Q: What does r2SCAN+rVV10 give for hexagonal RbHgBi (No. 194)?
A: The half-Heusler (C1_b) relative energy E_rel is 186 meV atom⁻¹.

Task: estimate the r2SCAN meta-GGA result for tetragonal LiZrGe (No. 129).
Answer: half-Heusler (C1_b) relative energy E_rel 285 meV atom⁻¹